a-SiO2 with F at an areal density of 4.1 × 10¹⁴ cm⁻², etch step (*O)SiF3 + HCl(g) → *OH + SiClF3(g) (HCl breaking the last Si-O back bond; once the site has reacted with 2 HF), Si center with bond distances of 1.56, 1.57 and 1.57 Å to F and 1.60 Å to O before reaction, 1.60 Å bond cleaved, 1.45 nm² simulation cell by HSE06-D3(BJ)//r2SCAN+rVV10 with a ωB97M-V cluster correction (remark: r2SCAN+rVV10 missed its lab check on barriers; one patch of a glass that a learned potential made; one site of one small amorphous model; the surface is metastable, as it has a lower form) => intrinsic activation barrier (referenced to the adsorbed reactants) 1.56 eV, energy of the transition state with respect to the infinitely separated reactants 1.34 eV, E(TS) − E(adsorbed products) 1.20 eV, overall barrier height (greatest energy of any state above any preceding one, desorption steps included) 1.56 eV
4H-SiC(11-20) surface covered with H atoms, reaction SiH2Cl2(g) + H* → SiH2Cl* + HCl(g) (exchange with a surface group; the molecule's Si atom gives one of its own H atoms to the leaving group, and takes the surface's) at a surface Si atom, simulation cell of area 1.07 nm² by HSE06-D3(BJ)//r2SCAN+rVV10 with a ωB97M-V cluster correction (remark: not checked against measurements; a lower path may exist) => transition-state energy above the adsorbed reactants 2.84 eV, barrier height measured from the separated reactants 2.45 eV, E(TS) − E(adsorbed products) 1.87 eV, overall kinetic barrier (largest E_later − E_earlier over all pairs of states, counting desorption) 2.84 eV
Ge(111) with a single bromine atom chemisorbed on each first-layer germanium atom, etch step (*Ge)2GeBr2 → the surface without it + GeBr2(g) (GeBr2 leaving; once the site has reacted with 1 HBr), in-plane cell area of 1.25 nm² by RPBE//r2SCAN+rVV10 (remark: r2SCAN+rVV10 missed its lab check on barriers; includes the relief of any strain from the step before; includes the strain of a crowded layer) => energy barrier -0.36 eV, E(TS) − E(adsorbed products) 1.43 eV, overall barrier height (greatest energy of any state above any preceding one, desorption steps included) 0.00 eV
bare monoclinic HfO2(-111), reaction SiMe3(NHSiMe3) → SiMe3* + NHSiMe3* (dissociative adsorption), simulation cell of area 1.31 nm² by rev-vdW-DF2//r2SCAN+rVV10 (remark: r2SCAN+rVV10 missed its lab check on barriers) => transition-state energy above the adsorbed reactants 0.50 eV, barrier height measured from the separated reactants -0.74 eV, reverse barrier 1.19 eV, maximum cumulative rise in energy from any state to a later one on the reaction profile, net of any dips 0.50 eV
clean Si(111)-(2×2) adatom–rest-atom surface, etch step CH3Cl(g) → CH3 (on 1 Si) + Cl (on 1 Si) (CH3Cl breaking its C-Cl bond), cell area 1.54 nm² by HSE06-D3(BJ)//r2SCAN+rVV10 (remark: not checked against measurements) => ΔE‡ relative to the adsorbed state 0.44 eV, E_TS − E_separated reactants 0.02 eV, reverse barrier 3.53 eV, effective activation energy E_a,eff (largest uphill climb from any state to a later one) 0.44 eV
AlN (10-10) surface, otherwise clean, reaction GaCl3(g) + NH2* → NH(GaCl2)* + HCl(g) (exchange with a surface group; the two bonds swap partners) at a surface Al atom, H adsorbed on a neighbouring N atom, 1.23 nm² slab cell by ωB97M-V//r2SCAN+rVV10 (remark: not checked against measurements; the products lie above the transition state; the reference surface relaxed to a lower form; the saddle covers only part of the step; the surface rearranged as it relaxed) => transition-state energy relative to the adsorbed state 2.56 eV, E_TS − E(separated reactants) -1.34 eV, overall kinetic barrier for reaction and desorption (largest cumulative climb between any state and a later one) 3.07 eV
β-Si3N4(0001) with 6.0 NH2 and 6.0 NH per nm², reaction N-H* + Si2H6 → N-SiH2(SiH3)* + H2 (first ligand exchange), 1.50 nm² cell by HSE06-D3(BJ)//r2SCAN+rVV10 (remark: r2SCAN+rVV10 missed its lab check on barriers) => transition-state energy above the adsorbed reactants 1.41 eV, barrier height measured from the separated reactants 0.97 eV, E(TS) − E(adsorbed products) 1.74 eV, overall kinetic barrier (largest E_later − E_earlier over all pairs of states, counting desorption) 1.41 eV
clean (110) facet of GaAs, etch step (*As)2(*AsF)GaF → the surface without it + GaF(g) (GaF leaving; once the site has reacted with 1 F2), in-plane cell area of 1.35 nm² by HSE06-D3(BJ)//r2SCAN+rVV10 (remark: not checked against measurements; a spin crossing wasn't calculated; a structure isn't fully relaxed; it's only for a move to another site; its electronic state is in doubt; the saddle may be that of another motion) => energy barrier 2.71 eV, E(TS) − E(adsorbed products) 1.09 eV